Calculated properties

At the rev-vdW-DF2 level, CF adsorbed on Ru(0001) precovered with 3.9 CN per nm² (1.02 nm² cell) shows a Bader net charge Q_ads of -0.40 e, a work function shift upon adsorption of 0.03 eV and a highest harmonic wavenumber of the adsorbate of 1183 cm-1.

At the r2SCAN+rVV10 level, the band of the symmetric Hf-O stretch of O bonded to Hf and two Sn (mixed with the skeletal bend at Sn bonded to six O; one mode per cell) at the reacting site after the step HfCl4 → HfCl3* + Cl* on clean rutile SnO2(110) (1.3 nm² cell) (remark: not checked against measurements; the product may have lower forms) shows an IR intensity per cell with the field normal to the surface of 68 km/mol.

According to DD-RSH-CAM, Mn_i in ordered Hf0.5Zr0.5O2 [P-1] (an ordered alloy) (remark: a lower state may be missing; this method missed its lab check) has a lower limit of the stable charge states of -1 e.

At the HSE06 hybrid DFT level, Fe_Li in trigonal NbLiO3 (remark: less sure for a partly filled d or f shell; a charge may not be stable; the host's gap is unsure; this method missed its lab check) shows a transition level ε(4+/3+) measured from the VBM of 0.93 eV, a transition level ε(4+/3+) measured down from the CBM of 4.20 eV, a transition level ε(3+/2+) measured from the VBM of 0.93 eV, a transition level ε(3+/2+) measured down from the CBM of 4.20 eV, a transition level ε(+/0) measured from the VBM of 4.66 eV and a transition level ε(+/0) measured down from the CBM of 0.47 eV.

According to r2SCAN meta-GGA, an In atom (bonded to 5 O; 2.70 Å from the defect) at interstitial H (charge -1; as a hydroxyl; nearest metals In at 2.6 Å, In at 2.7 Å, In at 2.7 Å, In at 2.7 Å and In at 2.7 Å) in amorphous In-Ga-Zn oxide (In:Ga:Zn = 4:1:1) (remark: not checked against measurements; a learned potential made the glass; the structure isn't a minimum in HSE06; it may ionize in a larger cell; metals trap two of the electrons, and in HSE06 such forms are almost never as stable as charge +1; without the cell's charged background, about 0.2 eV higher per unit of positive charge; with the core hole its sign may differ) has an initial-state ΔBE(In 1s) vs. the In mean in the defect-free film of 0.17 eV and a change in the atom's initial-state In 1s binding energy on introducing the defect of 0.27 eV.

At the ωB97M-V//ωB97X-D3(BJ) level, gaseous Cr(CO)2(NO) (name: dicarbonyl(nitrosyl)chromium) (remark: not checked against measurements; spin-contaminated) shows an adiabatic electron affinity of 1.29 eV.

At the r2SCAN+rVV10 level, Zn/O co-substituted wurtzite Al0.67Sc0.33N (8.33% of cation sites Zn, 8.33% of anion sites O) (stress-free, one quasi-random Al28Sc16Zn4N44O4 cell, lowest unconstrained path found for polarization reversal in 48 formula units) (remark: not checked against measurements) shows an activation barrier for ferroelectric switching of 59.8 meV per formula unit.

At the HSE06 hybrid DFT level, Ge_Zn in ZnTe (net spin 1 μB at charge +1 and 0 μB at charge 0) (remark: such barriers missed their lab check, and real ones can be far lower) shows a classical electron-capture energy barrier from the crossing of the configuration-coordinate curves, initial charge +1 of 1.15 eV, an electron capture barrier from Marcus theory (initial charge state +1) of 1.26 eV, a hole capture barrier E_b (classical, CCD, initial charge state q = 0) of 0.48 eV and a ΔE_b for h⁺ capture (Marcus), initial charge state 0 of 0.33 eV.